Nb-Al compound Nb3Al2 (space group No. 127) | WC | density of states within about 0.2 eV of the Fermi energy: 0.410 states/eV per atom
ZrIrAs (zirconium iridium arsenide) (space group No. 129) | DFT (PBEsol) | density of states within about 0.2 eV of the Fermi energy: 0.666 states/eV per atom
Co-Mo compound Co5Mo3 (space group No. 123) | LAK (remark: not the ground state; doubtful) | density of states within about 0.2 eV of the Fermi energy: 0.628 states/eV per atom
Y-Cd-Al compound YCdAl (space group No. 194) | BEEF-vdW | density of states within about 0.2 eV of the Fermi energy: 0.719 states/eV per atom
Nb-Rh-Fe compound NbRh2Fe (space group No. 123) | rVV10 | density of states within about 0.2 eV of the Fermi energy: 0.985 states/eV per atom | average Fermi velocity: 2.774 10⁵ m/s | spin polarization around the Fermi energy: -63.26 % | largest on-site spin moment: 2.899 Bohr magnetons | MCA energy (positive for easy-axis anisotropy): 0.035 meV/atom | uniaxial magnetocrystalline anisotropy constant K_u (positive for easy axis): 0.367 MJ/m³
Ti-Mn-Al compound TiMn4Al (space group No. 216) | vdW-DF-cx | density of states within about 0.2 eV of the Fermi energy: 1.314 states/eV per atom
HgBe3S3Te (space group No. 160) | DFT (r2SCAN) | density of states within about 0.2 eV of the Fermi energy: 0.198 states/eV per atom | C11: 126.3 GPa | C12: 49.49 GPa | C13: 6.38 GPa | C33: 39.91 GPa | C44: -3.61 GPa
Ir-Ni-Sn compound Ir2NiSn (space group No. 123) | hybrid DFT (HSE06) | density of states within about 0.2 eV of the Fermi energy: 0.512 states/eV per atom | average Fermi velocity: 4.022 10⁵ m/s
Hf2Ir2Co2GaAl (space group No. 115), under biaxial strain of -1.6% in the (001) plane | DFT (PBEsol) | density of states within about 0.2 eV of the Fermi energy: 0.480 states/eV per atom | spin polarization around the Fermi energy: 16.17 % | largest on-site spin moment: 0.795 Bohr magnetons | E_strain: 4.686 meV/atom | mean in-plane normal stress in the tension-positive convention: -2.613 GPa
Pt-Cu-Al compound PtCu2Al4 (space group No. 12) | DFT (r2SCAN) | density of states within about 0.2 eV of the Fermi energy: 0.338 states/eV per atom
Ti-Pt-Al compound TiPtAl (space group No. 194) | hybrid DFT (HSE06) | density of states within about 0.2 eV of the Fermi energy: 0.384 states/eV per atom
Sc3AlO (scandium aluminum oxide) (space group No. 221), under biaxial strain of -3% in the (111) plane | DFT (PBEsol) | density of states within about 0.2 eV of the Fermi energy: 0.597 states/eV per atom | E_strain: 23.27 meV/atom | mean in-plane normal stress in the tension-positive convention: -7.815 GPa
CsRbNbCl4Br2 (space group I-4m2) | SCAN | density of states within about 0.2 eV of the Fermi energy: 1.204 states/eV per atom
Mn-Co-Al compound MnCo4Al5 (space group No. 123) | DFT (PBEsol) | density of states within about 0.2 eV of the Fermi energy: 0.483 states/eV per atom | spin polarization around the Fermi energy: -16.96 % | largest on-site spin moment: 1.934 Bohr magnetons | MCA energy (positive for easy-axis anisotropy): 0.037 meV/atom | uniaxial magnetocrystalline anisotropy constant K_u (positive for easy axis): 0.515 MJ/m³ | orbital part of the moment on the most strongly magnetic element: 0.033 Bohr magnetons
Y3PbC (space group Pm-3m) | DFT (r2SCAN) | density of states within about 0.2 eV of the Fermi energy: 0.455 states/eV per atom
Ti-Nb-Co-Ag compound TiNbCo4Ag2 (space group No. 115) | PBEsol+SOC | density of states within about 0.2 eV of the Fermi energy: 0.631 states/eV per atom | largest on-site spin moment: 0.331 Bohr magnetons | largest orbital moment magnitude on any atom: 0.023 Bohr magnetons
Zr-Au-Ga compound Zr2AuGa3 (space group No. 166), under biaxial strain of -1.2% in the (11-20) plane | MGGAC | density of states within about 0.2 eV of the Fermi energy: 0.472 states/eV per atom
Hf4Nb4Mo (space group I4/mmm), +2.4% uniaxial strain along [100], other dimensions held | DFT (PBEsol) | density of states within about 0.2 eV of the Fermi energy: 1.475 states/eV per atom | E_strain: 6.788 meV/atom | uniaxial stress σ (positive in tension): 4.890 GPa
HfNiGe2 (hafnium nickel germanide) (space group No. 31), under biaxial strain of +3% in the (100) plane | SCAN | density of states within about 0.2 eV of the Fermi energy: 0.426 states/eV per atom
Ba2AuCuAs2 (barium gold copper arsenide) (space group No. 187), pressurized to 4 GPa | DFT (r2SCAN) | density of states within about 0.2 eV of the Fermi energy: 0.073 states/eV per atom
Re-Ni-Sn compound ReNiSn (space group No. 216) | MS-PBEl | density of states within about 0.2 eV of the Fermi energy: 0.887 states/eV per atom | average Fermi velocity: 2.964 10⁵ m/s | spin polarization around the Fermi energy: -35.04 % | largest on-site spin moment: 1.736 Bohr magnetons
MgCrF6 (magnesium chromium fluoride) (space group No. 148) | PBEsol+SOC | density of states within about 0.2 eV of the Fermi energy: 0.864 states/eV per atom | largest on-site spin moment: 1.905 Bohr magnetons | largest orbital moment magnitude on any atom: 0.107 Bohr magnetons
NiNO2F6 (space group No. 65), in the PtNO2F6 lattice | r2SCAN+D3(BJ) (remark: doubtful: the average over energy may be far from the value at the Fermi level itself, and can even change the other way) | density of states within about 0.2 eV of the Fermi energy: 0.754 states/eV per atom
Sr2ZrTaO6 (strontium zirconium tantalum oxide) (space group No. 87) | DFT (PBEsol) | density of states within about 0.2 eV of the Fermi energy: 0.212 states/eV per atom
Hf2O (space group P-3m1) | DFT-LDA | density of states within about 0.2 eV of the Fermi energy: 0.267 states/eV per atom | average Fermi velocity: 5.652 10⁵ m/s
Lu-Ir-Co compound Lu2IrCo (space group No. 123) | BLYP | density of states within about 0.2 eV of the Fermi energy: 0.408 states/eV per atom | average Fermi velocity: 5.449 10⁵ m/s | spin polarization around the Fermi energy: 21.24 % | largest on-site spin moment: 0.561 Bohr magnetons
TiSn2Se6 (titanium tin selenide), two-dimensional crystal, biaxially strained in plane by +2% | DFT (PBEsol) | density of states within about 0.2 eV of the Fermi energy: 0.239 states/eV per atom | E_strain: 7.104 meV/atom | mean in-plane stress (σ_xx + σ_yy)/2 (negative in compression): 1.373 N/m
Ta-Zn compound Ta2Zn (space group No. 69) | hybrid DFT (HSE06) | density of states within about 0.2 eV of the Fermi energy: 0.459 states/eV per atom | average Fermi velocity: 6.286 10⁵ m/s
SrAg2Si2 (strontium silver silicide) (space group No. 139) | DFT (PBEsol) | density of states within about 0.2 eV of the Fermi energy: 0.296 states/eV per atom
orthorhombic NiGe (space group Pnma), -1.5% uniaxial strain along [001], other dimensions held | DFT-LDA | density of states within about 0.2 eV of the Fermi energy: 0.277 states/eV per atom
In2Sb2S3Te3 (space group No. 10) | rev-vdW-DF2 | density of states within about 0.2 eV of the Fermi energy: 0.228 states/eV per atom
La2PdZnSb2O2 (space group No. 115) | MS-PBEl | density of states within about 0.2 eV of the Fermi energy: 0.253 states/eV per atom